crystal	symmetry	system	theory	remark	result
monoclinic Ga4 In4 S1 Se7	Pm	uniaxially strained by +1.2% along [010]	CHGNet 0.3.0+D3(BJ) (machine-learned potential)	-	elastic strain energy 0.183 meV per atom; uniaxial stress (tension positive) 0.186 GPa
rhombohedral lanthanum aluminium oxide	R-3c	uniaxially strained by +1.5% along [11-20]	PBEsol	-	elastic strain energy 1.808 meV per atom; uniaxial stress (tension positive) 4.112 GPa
Mg2SnSiN4	I-4	-2% biaxial strain in the (001) plane	SevenNet-l3i5 (machine-learned potential)	-	elastic strain energy 5.322 meV per atom; average in-plane stress (tensile positive) -3.495 GPa
monoclinic ordered Sn0.125Si0.375Ge0.5	Cm	+1.6% equibiaxial strain in (001), other strain components zero	r2SCAN	-	elastic strain energy 6.914 meV per atom; average in-plane stress (tensile positive) 2.904 GPa
defect chalcopyrite HgGa2Se4	I-4	-3% biaxial strain in the (110) plane, other dimensions held	PET-MAD-S 1.6 (machine-learned potential)	-	elastic strain energy 14.23 meV per atom; average in-plane stress (tensile positive) -3.142 GPa
trigonal As2 Mn1 Ni1	P-3m1	-3.6% equibiaxial strain in (0001), other strain components zero	PBE	not the ground state; doubtful	elastic strain energy 29.94 meV per atom
monoclinic Mg2 O3 Zn1	C2/m	-3% equibiaxial strain in (001), other strain components zero	PBEsol	-	elastic strain energy 24.24 meV per atom; average in-plane stress (tensile positive) -14.32 GPa
rhombohedral barium metatitanate	R3m	uniaxially strained by +1.5% along [0001]	SevenNet-0 (machine-learned potential)	-	elastic strain energy 1.603 meV per atom; uniaxial stress (tension positive) 2.474 GPa
orthorhombic ordered ZrSi0.5Ge0.5	Pmn21	-3% equibiaxial strain in (001), other strain components zero	PET-OMat-S (machine-learned potential)	-	elastic strain energy 34.21 meV per atom; average in-plane stress (tensile positive) -10.66 GPa
BaSrZr2O6	Pmm2	-0.75% biaxial strain in the (001) plane	rigid-ion Morse (force field)	doubtful	elastic strain energy 2.279 meV per atom; average in-plane stress (tensile positive) -3.413 GPa
δ′-dititanium nitride	-	(001) biaxial strain, ε = +1.5%	GFN1-xTB (tight binding)	-	elastic strain energy 3.472 meV per atom; average in-plane stress (tensile positive) 2.836 GPa
monoclinic Al3 As5 Ga3 Sb1	Cm	+2% equibiaxial strain in (001), other strain components zero	MACE-MPA-0+D3(BJ) (machine-learned potential)	-	elastic strain energy 10.01 meV per atom; average in-plane stress (tensile positive) 3.208 GPa
In2GeSiO7	Cm	+2.4% biaxial strain in the (001) plane	PBEsol	-	elastic strain energy 6.719 meV per atom; average in-plane stress (tensile positive) 3.842 GPa
monoclinic Hf2 Ir1 Si8 Ti5	Pm	+3.6% equibiaxial strain in (010), other strain components zero	PET-OMat-S (machine-learned potential)	-	elastic strain energy 38.72 meV per atom; average in-plane stress (tensile positive) 10.22 GPa
trigonal ordered GaP0.5Sb0.5	P3m1	(0001) biaxial strain, ε = -2%	SevenNet-0 (machine-learned potential)	-	elastic strain energy 5.444 meV per atom; average in-plane stress (tensile positive) -1.800 GPa
Pb2SO5	C2/m	+2% biaxial strain in the (001) plane	PBE	-	elastic strain energy 2.475 meV per atom; average in-plane stress (tensile positive) 1.232 GPa
trigonal Hf1 N3 Zr2	P-3m1	(0001) biaxial strain, ε = -1%	SevenNet-l3i5 (machine-learned potential)	-	elastic strain energy 3.105 meV per atom; average in-plane stress (tensile positive) -4.158 GPa
trigonal ordered Cd0.5Zn0.5Te	P3m1	(0001) biaxial strain, ε = -0.5%	bond-order (force field)	-	elastic strain energy 0.159 meV per atom; average in-plane stress (tensile positive) -0.279 GPa
monoclinic Co1 Ir2 Ni5 Si8	Pm	uniaxially strained by -1% along [010]	MACE-MPA-0 (machine-learned potential)	-	elastic strain energy 0.221 meV per atom; uniaxial stress (tension positive) -0.557 GPa
CuAu-ordered GaSb0.5As0.5	P-4m2	(100) biaxial strain, ε = +0.75%	B3LYP	doubtful: it includes the strain energy of another functional's geometry	elastic strain energy -0.546 meV per atom
orthorhombic Ge1 Pt2 Si1 Ti2	Pmn21	uniaxially strained by +0.5% along [010]	MACE-MPA-0 (machine-learned potential)	-	elastic strain energy 0.181 meV per atom; uniaxial stress (tension positive) 0.752 GPa
Bi2 Ge1 Se2 Te2	-	nanosheet, uniaxially strained in-plane by +1%, normal to a shortest lattice vector	optB88-vdW	-	elastic strain energy 0.516 meV per atom; 2D uniaxial stress σ (positive in tension) 0.650 N/m
monoclinic Ba4 In1 Nb1 O8	C2/m	(100) biaxial strain, ε = +1%	MACE-MPA-0 (machine-learned potential)	-	elastic strain energy 1.634 meV per atom; average in-plane stress (tensile positive) 1.484 GPa
monoclinic Mo1 N2 Ti1	Cc	+1.5% equibiaxial strain in (100), other strain components zero	PET-OMat-S (machine-learned potential)	-	elastic strain energy 9.769 meV per atom; average in-plane stress (tensile positive) 10.06 GPa
wurtzite zinc telluride	-	(0001) biaxial strain, ε = +0.5%	PBE	-	elastic strain energy 0.361 meV per atom; average in-plane stress (tensile positive) 0.467 GPa
NiAs-type molybdenum mononitride	P63/mmc	uniaxially strained by +3% along [11-20]	PET-OMat-S (machine-learned potential)	-	elastic strain energy 10.48 meV per atom; uniaxial stress (tension positive) 10.66 GPa
WC-type niobium(III) nitride	-	+2.25% equibiaxial strain in (0001), other strain components zero	SevenNet-0 (machine-learned potential)	-	elastic strain energy 22.80 meV per atom; average in-plane stress (tensile positive) 14.03 GPa
monoclinic ordered Sc0.125In0.875N	C2/m	-3% strain along the [001] axis, no transverse cell relaxation	PBE	-	elastic strain energy 11.99 meV per atom; uniaxial stress (tension positive) -9.954 GPa
21R-carborundum	-	(0001) biaxial strain, ε = -0.8%	PET-MAD-S 1.6 (machine-learned potential)	-	elastic strain energy 2.276 meV per atom; average in-plane stress (tensile positive) -4.498 GPa
orthorhombic tetraindium triselenide (In4Se3)	Pnnm	(001) biaxial strain, ε = +1.2%	PBEsol	-	elastic strain energy 1.214 meV per atom; average in-plane stress (tensile positive) 0.587 GPa
monoclinic Al1 Cs2 Ga1 S4	C2	(001) biaxial strain, ε = +1.2%	PBEsol	-	elastic strain energy 0.389 meV per atom; average in-plane stress (tensile positive) 0.328 GPa
Ti2NbN3	C2/m	+2.4% shear strain between [010] and [100]	PET-MAD-S 1.6 (machine-learned potential)	-	elastic strain energy 2.300 meV per atom; shearing stress 3.136 GPa